Calculated properties

According to optB88-vdW//rev-vdW-DF2, the surface reaction CH3C(CH)OH_ads → CH3C(C)OH_ads + H_ads on single-crystal Ru(0001) (remark: the same calculation in rev-vdW-DF2 missed its lab check) has a transition-state energy relative to the adsorbed reactant of 0.24 eV. According to optB88-vdW//rev-vdW-DF2, CC(O)O* → CO2* + C* on Ir(211) (remark: the same calculation in rev-vdW-DF2 missed its lab check) has a transition-state energy relative to the adsorbed reactant of 1.07 eV.